Computed values

When CuNi<sub>9</sub>O<sub>10</sub> (No. 2) is calculated with r2SCAN+U, the theoretical band gap is 0.65 eV.

We ran r2SCAN on Ca<sub>2</sub>Ni<sub>4</sub>InGe<sub>3</sub> (No. 115) and found that its R(450 nm) is 45 %, its R(550 nm) is 56 %, its R(633 nm) is 60 % and its R(650 nm) is 60 %.